Computed values

* amorphous In-Ga-O with In:Ga = 3:1, In atom (bonded to 5 O; 3.40 Å from the defect) at an O vacancy holding two H (charge +2; as one H on metal and a hydroxyl; the missing O was bonded to 3 In and 1 Ga; nearest metals In at 2.1 Å, Ga at 2.2 Å, In at 2.2 Å, In at 2.5 Å and In at 3.4 Å): r²SCAN (remark: not checked against measurements; a learned potential made the glass; without the cell's charged background, about 0.2 eV higher per unit of positive charge; with the core hole its sign may differ) initial-state ΔBE(In 1s) vs. the In mean in the defect-free film 0.09 eV, defect-induced initial-state shift in the In 1s binding energy of the same atom 0.11 eV
* amorphous phase of Na2Si2O5, one H2O molecule: transition-state theory on PBE0-D3(BJ) on r2SCAN+rVV10 geometries (remark: not checked against measurements; a learned potential made the glass; for the intact gas, which may also react with the glass; uncertain by an order of magnitude or more; a real film may be far more permeable; in some cells one of the path's saddles is unconfirmed, so the barrier may be too low, or a lower path may be missing) common logarithm of the infinite-dilution permeability in mol m⁻¹ s⁻¹ Pa⁻¹ at T = 200 °C (median of 5 supercells) -19.3, common logarithm of the infinite-dilution permeability in mol m⁻¹ s⁻¹ Pa⁻¹ at T = 400 °C (median of 5 supercells) -18.3
* interstitial Ge in amorphous SiBCN containing 8% H, mean over the most stable site of each cell: PBEsol on r2SCAN geometries (remark: not checked against measurements; the glass is a bond-switching model; the guest binds to a flaw of the glass in some cells; this method may prefer other sites; a charge between them is left out, as it didn't stay on the guest) ε(2+/0) − Ev 0.49 eV
* amorphous In-Ga-O with In:Ga = 1:5, O atom (bonded to 1 In and 2 Ga; 3.66 Å from the defect) at an O vacancy holding two H (charge +2; as one H on metal and a hydroxyl; the missing O was bonded to 1 In and 2 Ga; nearest metals Ga at 1.8 Å, Ga at 1.9 Å, In at 2.3 Å, Ga at 3.1 Å and Ga at 3.3 Å): r²SCAN (remark: such values missed their lab check; a learned potential made the glass) ¹⁷O quadrupole coupling C_Q (eQV_zz/h) 5.60 MHz, quadrupole asymmetry parameter η 0.30
* splitting of the silicon–bromine bond of Si(SiH3)3–Br (a cluster mimicking silicon etched with a halogen) by HF2⁻ in water, 1 additional explicit water molecule(s), etchant 1 mol/L, associative pathway: ωB97M-V/SMD//B3LYP-D4 (remark: this method missed its lab check; no saddle was found, so a constrained structure stands in for it; in ωB97M-V/SMD it lies below a neighboring minimum, so is no barrier from that side; with so few waters the separated reactants lie too high, so the etchant seems too reactive) G_rel of the 1st TS (forming Si–F bond, 25 °C, zero at separated reactants) 27.2 kJ/mol
* single-layer H-WTe2 atop a polar single layer of α-In2Se3-structured Ga2S3, 1×1 on 1×1 cells, the polar layer strained to fit, the polar layer's dipole away from H-WTe2, which lies on its sixfold side: HSE06 on r2SCAN+rVV10 geometries (remark: not checked against measurements) valence band offset (H-WTe2's edge minus the polar layer's) 2.316 eV, valence band edge of H-WTe2 relative to the vacuum below the polar layer -3.404 eV, conduction band offset (H-WTe2's edge minus the polar layer's) 1.067 eV, conduction band edge of H-WTe2 relative to the vacuum below the polar layer -1.920 eV
* amorphous In-Zn-O with In:Zn = 1:2, O atom (neighbours Zn at 1.95 Å (which has 4 O), Zn at 1.99 Å (4 O), Zn at 2.06 Å (4 O), In at 2.22 Å (4 O); 2.88 Å from the defect) at an O vacancy with one H 3.9 Å away (charge 0; as H on metal; the missing O was bonded to 1 In and 3 Zn; the metals nearest to the vacant site are In at 1.9 Å, Zn at 1.9 Å, In at 2.4 Å, In at 2.6 Å and Zn at 3.2 Å): r²SCAN (remark: not checked against measurements; a learned potential made the glass; it may ionize in a larger cell; this form is never the stable one in HSE06) A_iso(¹⁷O) -45.9 MHz, principal ¹⁷O HFCC (smallest in magnitude) -36.4 MHz, intermediate-magnitude ¹⁷O A-tensor principal component -36.6 MHz, oxygen-17 principal hyperfine parameter A of largest magnitude -64.7 MHz
* otherwise uncovered (110) surface of GaAs, reaction PHC(CH3)3* → PH* + H* + CH2C(CH3)2(g) (β-hydride elimination; the group's β H atom goes to a surface As atom that is three or more bonds from its site) at two bonded surface atoms (Ga-PHC(CH3)3 and As-H), 1.35 nm² slab cell: ωB97M-V//r2SCAN+rVV10 (remark: not checked against measurements) reaction energy with products at infinite separation 2.48 eV, E_rxn, adsorbed final state, no desorption 2.10 eV, desorption energy of the gas-phase product 0.38 eV